Simulation summary

Ba2PbB6O12 [R-3c, #167] was studied in DFT-r2SCAN, where its strongest IR peak position equals 1251 cm-1, its absolute infrared intensity of the most intense band equals 6954 km/mol, its total integrated IR intensity equals 18074 km/mol and its wavenumber of the highest-lying longitudinal polar phonon equals 1504 cm-1. PbCu2O2 [C2/c, #15] was studied in DFT-r2SCAN, where its strongest IR peak position equals 322 cm-1, its absolute infrared intensity of the most intense band equals 533 km/mol, its total integrated IR intensity equals 2214 km/mol and its wavenumber of the highest-lying longitudinal polar phonon equals 626 cm-1. Within r²SCAN+rVV10 and r²SCAN, Ca4AsNTe [Cmcm, #63] is found to have a strongest IR peak position of 419 cm-1, an absolute infrared intensity of the most intense band of 1278 km/mol, a total integrated IR intensity of 5355 km/mol and a wavenumber of the highest-lying longitudinal polar phonon of 486 cm-1. Within DFT-r2SCAN, TaO2 [I4_1/a, #88] is found to have a strongest IR peak position of 593 cm-1, an absolute infrared intensity of the most intense band of 1551 km/mol, a total integrated IR intensity of 3690 km/mol and a wavenumber of the highest-lying longitudinal polar phonon of 755 cm-1. La2O2(SeO3) [Pc] was studied in DFT-r2SCAN, where its strongest IR peak position equals 693 cm-1, its absolute infrared intensity of the most intense band equals 596 km/mol, its total integrated IR intensity equals 6090 km/mol and its wavenumber of the highest-lying longitudinal polar phonon equals 828 cm-1. SrLa2Ta2N6 [I4/mmm] was studied in DFT-r2SCAN, where its strongest IR peak position equals 198 cm-1, its absolute infrared intensity of the most intense band equals 14771 km/mol, its total integrated IR intensity equals 25882 km/mol and its wavenumber of the highest-lying longitudinal polar phonon equals 844 cm-1. Within r²SCAN+rVV10 and r²SCAN, tetragonal CsAuCl3 perovskite [I4/mmm, #139] is found to have a strongest IR peak position of 327 cm-1, an absolute infrared intensity of the most intense band of 89.2 km/mol, a total integrated IR intensity of 313 km/mol and a wavenumber of the highest-lying longitudinal polar phonon of 340 cm-1. Within DFT-r2SCAN, Zr2TiO6 [P4_2/mnm, #136] is found to have a strongest IR peak position of 169 cm-1, an absolute infrared intensity of the most intense band of 5947 km/mol, a total integrated IR intensity of 16599 km/mol and a wavenumber of the highest-lying longitudinal polar phonon of 761 cm-1.